## hafnium zirconium oxide (Hf7ZrO16) (P1)
r2SCAN results
high-frequency dielectric constant ε_∞: 4.74
ionic part of the relative permittivity: 17.4
index of refraction: 2.18
optical anisotropy Δn: 0.054
reflectivity below the band gap: 0.137
electronic polarizability α_e: 35.5 Å³ per formula unit

## rhombohedral PrZnPO
HSE06 results
high-frequency dielectric constant ε_∞: 7.34
index of refraction: 2.71
optical anisotropy Δn: 0.160
reflectivity below the band gap: 0.212
electronic polarizability α_e: 11.8 Å³ per formula unit

## Na2Li2B2O5 (Cmcm)
HSE06 results
high-frequency dielectric constant ε_∞: 2.39
index of refraction: 1.54
optical anisotropy Δn: 0.094
reflectivity below the band gap: 0.046
electronic polarizability α_e: 8.24 Å³ per formula unit

## barium calcium palladium oxide (Ba3CaPdO6) (R-3c)
HSE06 results
high-frequency dielectric constant ε_∞: 4.50
index of refraction: 2.12
optical anisotropy Δn: 0.038
reflectivity below the band gap: 0.129
electronic polarizability α_e: 22.8 Å³ per formula unit

## Sr4GeN4 (C2/c)
r2SCAN results
high-frequency dielectric constant ε_∞: 5.77
ionic part of the relative permittivity: 10.7
index of refraction: 2.40
optical anisotropy Δn: 0.080
reflectivity below the band gap: 0.170
electronic polarizability α_e: 24.0 Å³ per formula unit

## yttrium nickel fluoride (YNiF5) (C2/c)
r2SCAN+U and HSE06 results
high-frequency dielectric constant ε_∞: 2.18
ionic part of the relative permittivity: 4.19
index of refraction: 1.48
optical anisotropy Δn: 0.022
reflectivity below the band gap: 0.037
electronic polarizability α_e: 6.73 Å³ per formula unit

## NaSbP2S6 (P2_1)
r2SCAN results
high-frequency dielectric constant ε_∞: 5.45
ionic part of the relative permittivity: 8.78
index of refraction: 2.33
optical anisotropy Δn: 0.121
reflectivity below the band gap: 0.160
electronic polarizability α_e: 33.8 Å³ per formula unit

## barium strontium zirconium oxide (BaSrZrO4) (I4mm)
r2SCAN results
high-frequency dielectric constant ε_∞: 4.03
index of refraction: 2.01
optical anisotropy Δn: 0.031
reflectivity below the band gap: 0.112
electronic polarizability α_e: 13.6 Å³ per formula unit
highest polar longitudinal optical phonon frequency: 688 cm^-1

## Bi2SeS2 (Immm)
r2SCAN and r2SCAN+rVV10 results
remark: has imaginary modes
high-frequency dielectric constant ε_∞: 14.7
index of refraction: 3.83
optical anisotropy Δn: 0.537
reflectivity below the band gap: 0.344
electronic polarizability α_e: 28.8 Å³ per formula unit
highest polar longitudinal optical phonon frequency: 263 cm^-1

## lanthanum yttrium oxide (LaYO3) (C2)
r2SCAN results
high-frequency dielectric constant ε_∞: 3.90
ionic part of the relative permittivity: 11.4
index of refraction: 1.98
optical anisotropy Δn: 0.005
reflectivity below the band gap: 0.108
electronic polarizability α_e: 9.76 Å³ per formula unit

## Zn2SnSiN4 (Pmn21)
HSE06 results
high-frequency dielectric constant ε_∞: 5.24
index of refraction: 2.29
optical anisotropy Δn: 0.067
reflectivity below the band gap: 0.153
electronic polarizability α_e: 13.1 Å³ per formula unit

## Nb3SBr7 (P3m1)
HSE06 results
high-frequency dielectric constant ε_∞: 5.78
index of refraction: 2.40
optical anisotropy Δn: 0.427
reflectivity below the band gap: 0.170
electronic polarizability α_e: 40.6 Å³ per formula unit

## yttrium magnesium cobalt oxide (Y2MgCoO6) (P2_1/c)
r2SCAN+U and HSE06 results
high-frequency dielectric constant ε_∞: 4.92
ionic part of the relative permittivity: 11.1
index of refraction: 2.22
optical anisotropy Δn: 0.042
reflectivity below the band gap: 0.143
electronic polarizability α_e: 14.5 Å³ per formula unit

## gallium tin sulfide (Ga4SnS7) (Pc)
HSE06 results
high-frequency dielectric constant ε_∞: 5.35
index of refraction: 2.31
optical anisotropy Δn: 0.108
reflectivity below the band gap: 0.157
electronic polarizability α_e: 39.8 Å³ per formula unit

## Ni(NO3)2 (Pa-3)
r2SCAN+U and HSE06 results
high-frequency dielectric constant ε_∞: 2.79
ionic part of the relative permittivity: 1.98
index of refraction: 1.67
optical anisotropy Δn: 0.000
reflectivity below the band gap: 0.063
electronic polarizability α_e: 9.06 Å³ per formula unit

## rhombohedral Ca3SiO5 (R3m)
r2SCAN results
high-frequency dielectric constant ε_∞: 3.09
ionic part of the relative permittivity: 10.1
index of refraction: 1.76
optical anisotropy Δn: 0.017
reflectivity below the band gap: 0.075
electronic polarizability α_e: 11.8 Å³ per formula unit
measured: refractive index = 1.718 (hatrurite, at 589 nm, along c), size of the birefringence = 0.006 (hatrurite, at 589 nm, approximate value, natural mineral)